Calculated properties

| Crystal | System | Method | Remark | Result |
|---|---|---|---|---|
| reaction Rh(C2H4)2(Cp)* → Rh(C2H4)(Cp)* + C2H4* on Rh(111) precovered with 7.6 CO per nm² | in-plane cell area 1.57 nm² | harmonic transition-state theory on optB88-vdW//rev-vdW-DF2 | the same calculation in rev-vdW-DF2 missed its lab check on clean surfaces' barriers; any barrier to entering the layer is left out; may be too fast, as any rise to the separated fragments isn't counted | log10 of the reaction probability per collision from the gas (300 °C, if the layer doesn't block it) -5.5 |
| surface step Ru(acac)3* → Ru(acac)2* + acac* on a slab of Ru(101̄5) carrying 5.9 preadsorbed CO per nm² | 1.69 nm² cell, acac: acetylacetonate | harmonic transition-state theory on rev-vdW-DF2 | this method missed its lab check on clean surfaces' barriers; any barrier to entering the layer is left out; may be too fast, as any rise to the separated fragments isn't counted | log10 of the reaction probability per collision from the gas (300 °C, if the layer doesn't block it) 0.0 |
| the reaction SiH3Cl* → SiH2Cl* + H* on Si-terminated NiSi2(111) precovered with 1.7 PF3 per nm² | 1.15 nm² cell | harmonic transition-state theory on RPBE//rev-vdW-DF2 | - | log10 of the reaction probability per collision from the gas (300 °C, if the layer doesn't block it) -10.9 |
| WCl₆* → WCl₅* + Cl* on tetragonal WSi₂(112), Si-terminated, 4.8 CH₃ nm⁻² precoverage | in-plane cell area 1.24 nm² | harmonic transition-state theory on rev-vdW-DF2 | this method missed its lab check on clean surfaces' barriers; the barrier may be too high, as the path starts above the reactants' lowest state; the layer rearranges into a higher form than its reference, and a lower one may exist; any barrier to entering the layer is left out | log10 of the reaction probability per collision from the gas (300 °C, if the layer doesn't block it) -1.7 |
| surface reaction Rh(CH₂CHCH₂)(CO)₂* → Rh(CH₂CHCH)(CO)₂* + H* over MnP-structured RhSi(011), Si-terminated, axes b < a < c, with a preadsorbed Rh density of 20.2 per nm² | in-plane cell area 1.58 nm² | harmonic transition-state theory on RPBE//rev-vdW-DF2 | the barrier may be too high, as the path starts above the reactants' lowest state; may be too fast, as any rise to the separated fragments isn't counted | log10 of the reaction probability per collision from the gas (300 °C) 0.0 |
| reaction Ir(C2H4)2(Cp)* → Ir(C2H4)2* + (Cp)* on Ir(111) precovered with 7.4 O per nm² | in-plane cell area 1.61 nm² | harmonic transition-state theory on r²SCAN+rVV10//rev-vdW-DF2 | the same calculation in rev-vdW-DF2 missed its lab check on clean surfaces' barriers; the barrier may be far too high, as the path may not begin at the reactant's lowest pose; any barrier to entering the layer is left out; DFT didn't follow the whole path; may be too fast, as any rise to the separated fragments isn't counted | log10 of the reaction probability per collision from the gas (300 °C, if the layer doesn't block it) -5.8 |
| reaction Co(iPr-amd)2* → Co(iPr-amd)* + iPr-amd* on Si-terminated CoSi2(111) precovered with 6.1 H per nm² | 1.49 nm² cell, iPr-amd: N,N'-diisopropylacetamidinate | harmonic transition-state theory on rev-vdW-DF2 | this method missed its lab check on clean surfaces' barriers; the barrier may be far too high, as the path may not begin at the reactant's lowest pose; a lower path may have been missed; any barrier to entering the layer is left out; may be too fast, as any rise to the separated fragments isn't counted | log10 of the reaction probability per collision from the gas (300 °C, if the layer doesn't block it) -0.2 |
| HF(ads) → F(ads) + H(ads) on Mo₃Si(110) (Si termination) with 8.9 F nm⁻² preadsorbed | in-plane cell area 1.35 nm² | harmonic transition-state theory on r²SCAN+rVV10//rev-vdW-DF2 | the same calculation in rev-vdW-DF2 missed its lab check on clean surfaces' barriers; the surface itself rearranges; any barrier to entering the layer is left out | log10 of the reaction probability per collision from the gas (300 °C, if the layer doesn't block it) -0.8 |
| decomposition of RhCl₃* to RhCl₂* + Cl* over Al/Rh-terminated RhAl(110) in the presence of preadsorbed atomic hydrogen (11.9 atoms/nm²) | in-plane cell area 1.01 nm² | harmonic transition-state theory on rev-vdW-DF2 | this method missed its lab check on clean surfaces' barriers; any barrier to entering the layer is left out; may be too fast, as any rise to the separated fragments isn't counted | log10 of the reaction probability per collision from the gas (300 °C, if the layer doesn't block it) 0.0 |
| the reaction Si3H8* → SiH3SiH2* + SiH3* on Si-terminated C54-TiSi2(111) precovered with 15.4 F per nm² | 1.36 nm² cell | harmonic transition-state theory on r²SCAN+rVV10//rev-vdW-DF2 | the same calculation in rev-vdW-DF2 missed its lab check on clean surfaces' barriers; the layer has a lower arrangement that the search missed; the surface itself rearranges; counts from the reactant's rearranged layer; the top may be too high, as its layer is in a higher form than the reactant's; may include a further rebuilding of the surface; only an estimate, as no saddle converged | log10 of the reaction probability per collision from the gas (300 °C, if the layer doesn't block it) -27.7 |
| the reaction MoF6* → MoF5* + F* on Mo(321) precovered with 7.2 CO per nm² | 1.11 nm² cell | harmonic transition-state theory on RPBE//rev-vdW-DF2 | the layer rearranges into a higher form than its reference, and a lower one may exist; may be too fast, as any rise to the separated fragments isn't counted | log10 of the reaction probability per collision from the gas (300 °C, if the layer doesn't block it) -4.9 |
| reaction Al(C2H5)2(EtCp)* → Al(C2H5)(EtCp)* + C2H5* on Al/Ru-terminated RuAl(110) | - | harmonic transition-state theory on RPBE//rev-vdW-DF2 | - | log10 of the reaction probability per collision from the gas (300 °C) -3.0 |